CdI2-type FeBr2 [P-3m1, #164], nanosheet, 4-layer slab / rVV10 / work function 5.4 eV